{"compound": "Ni₃Sn₄(001) (C2/m) deposited on HfO₂(100) (P4₂/nmc)", "method": "r²SCAN+rVV10", "remark": "this method failed a lab check: work of separation", "interfacial work of separation [J/m²]": 0.930}
{"compound": "Ag(111) (Fm3̄m) deposited on BN(0001) (P6₃/mmc)", "method": "r²SCAN+rVV10", "d_min (film–substrate) [Å]": 3.36, "interface dipole (ID) [eV]": 0.904}
{"compound": "P4/nmm NaMgAs(001) on Fm-3m HfO2(111)", "method": "r²SCAN+rVV10", "interfacial work of separation [J/m²]": 0.396, "d_min (film–substrate) [Å]": 2.35, "interface dipole (ID) [eV]": -0.265}
{"compound": "Li(100) (Im3̄m) deposited on FeAl₆(111) (Cmcm), fit 4", "method": "r²SCAN+rVV10", "interfacial work of separation [J/m²]": 1.66, "d_min (film–substrate) [Å]": 2.59, "junction contact potential [eV]": -1.31}
{"compound": "KDyS₂(101̄4) (R3̄m) deposited on BaTiO₃(210) (P4mm), fit 4", "method": "r²SCAN+rVV10", "interfacial work of separation [J/m²]": 0.904, "d_min (film–substrate) [Å]": 2.26, "interface dipole (ID) [eV]": 0.582}
{"compound": "monolayer HfSe2 on Ru(10-11)", "method": "r²SCAN+rVV10", "remark": "the sheet didn't stay whole", "W_ad (unrelaxed) [J/m²]": 2.20, "vertical separation d_z at the interface [Å]": 2.04, "contact work function [eV]": 4.99, "change in E_vac after adding the 2D layer [eV]": -0.0715}
{"compound": "ScB₂(101̄1) (P6/mmm) deposited on Ga₂O₃(0001) (R3̄c)", "method": "r²SCAN+rVV10", "d_min (film–substrate) [Å]": 1.57, "interface dipole (ID) [eV]": 0.0838}
{"compound": "C2/m Ga2O3(100) on P-4m2 InGaAs2(001) [zincblende (100)]", "method": "r²SCAN+rVV10 with HSE06 band edges", "band offset VBM(film) − VBM(substrate) [eV]": -3.60, "band offset CBM(film) − CBM(substrate) [eV]": 0.00517}
{"compound": "PtSTe/ZrS₂ bilayer", "method": "r²SCAN+rVV10", "remark": "unreliable, as it has next to no gap", "interlayer adhesion energy [meV Å⁻²]": 14.9, "interfacial distance [Å]": 3.54, "interfacial dipole shift [eV]": -0.356}
{"compound": "MoSTe on Mo0.5W0.5S2", "method": "r²SCAN+rVV10 with HSE06 band edges", "remark": "this method failed a lab check: barrier for holes", "band offset VBM(bottom layer) − VBM(top layer) [eV]": -1.25}
{"compound": "Pd(110) contact to 1L-InSe", "method": "r²SCAN+rVV10 with HSE06 band edges", "remark": "this method failed a lab check: a barrier's change between two contacts, against spectra", "Schottky barrier Φ_n [eV]": 0.667, "Schottky barrier Φ_p [eV]": 1.74}
{"compound": "MgS(100) (Fm3̄m) on a ZnS(110) (F4̄3m) substrate", "method": "r²SCAN+rVV10 with HSE06 band edges", "band offset VBM(film) − VBM(substrate) [eV]": -0.339, "band offset CBM(film) − CBM(substrate) [eV]": 0.0915}
{"compound": "RuAl(110) contact to 1L-InSe", "method": "r²SCAN+rVV10 with HSE06 band edges", "remark": "the sheet didn't stay whole; this method failed a lab check: a barrier's change between two contacts, against spectra", "Schottky barrier Φ_n [eV]": 0.963, "Schottky barrier Φ_p [eV]": 1.45}
{"compound": "interface of GaAs₀.₅₆₂₅P₀.₃₇₅Sb₀.₀₆₂₅ with In₀.₁₂₅Al₀.₆₈₇₅Ga₀.₁₈₇₅P on a (001) GaP substrate", "method": "HSE06 with spin–orbit coupling", "band offset CBM(second layer) − CBM(first layer) [eV]": -0.376, "band offset VBM(first layer) − VBM(second layer) [eV]": 0.987, "calculated band gap E_g of the first layer [eV]": 1.50, "calculated band gap E_g of the second layer [eV]": 2.11}
{"compound": "BaZrO₃(100) (Pm3̄m) on a Ba₂PbO₄(001) (I4/mmm) substrate", "method": "r²SCAN+rVV10 with HSE06 band edges", "band offset VBM(film) − VBM(substrate) [eV]": -0.356, "band offset CBM(film) − CBM(substrate) [eV]": 1.91}
{"compound": "PdCoO₂(0001) (R3̄m) deposited on Mo(111) (Im3̄m), fit 3", "method": "r²SCAN+rVV10", "interfacial work of separation [J/m²]": 5.08, "d_min (film–substrate) [Å]": 2.39, "junction contact potential [eV]": 0.295}